GeSi$_{5}$ (space group C222, No. 21) (biaxially strained by -1.5% in the (001) plane) was studied in rSCAN, where its average volume per atom equals 20 A^3/atom.
Within DD-RSH-CAM, H-type lanthanum disilicate (-0.75% uniaxial strain parallel to [010]) is found to have a theoretical smallest valence-to-conduction band gap at the same k-point of 8.643 eV.
SrMg2Hg6 (space group Immm) (+1.2% biaxial strain in the (001) plane) was studied in r²SCAN, where its average volume per atom equals 25 A^3/atom.
Within r2SCAN0, LaTlInBiSe$_{4}$ (space group P2/m, No. 10) is found to have an average volume per atom of 31 A^3/atom.
Within PET-OMat-S (machine-learned potential), Mg$_{3}$Hg$_{2}$STe$_{4}$ (space group R3m, No. 160) (+3% uniaxial strain parallel to [1-100]) is found to have a strain energy E$_{s}$ of 3.509 meV per atom and a uniaxial normal stress (compression negative) of 1.131 GPa.
Within HSE06+D3, AgH$_{4}$WNO$_{4}$ (space group I-4, No. 82) is found to have an average volume per atom of 14 A^3/atom.
ScPt$_{6}$Ga (space group P4/mmm, No. 123) was studied in r2SCAN+SOC, where its average volume per atom equals 15 A^3/atom.
Within r²SCAN, TaWZr$_{2}$C$_{4}$ (space group R-3m, No. 166) is found to have a heat of formation of -0.7 eV/atom.